Simulation summary

Formula  Case  Theory  Remark  ε$_{vert}$(-1→-2) − E$_{VBM}$(Al$_{0.25}$Ga$_{0.75}$N) [eV]  Lattice relaxation energy following the vertical -1 → -2 transition [eV]  ΔQ = (Σ m$_{i}$ ΔR_i²)^½ between charge states -1 and -2 [amu^½ Å]
O interstitial near the Al$_{2}$O$_{3}$/Al$_{0.25}$Ga$_{0.75}$N(0001) interface  0.9 Å into the amorphous Al2O3 from interface 1, the Ga face, (0001), of Al0.25Ga0.75N against Al2O3, bonded to 3 Al at charge +1, bonded to 3 Al at charge -2  HSE06  one site in one model; a metastable level; this method missed its lab check; includes rebonding  4.01  2.55  7.4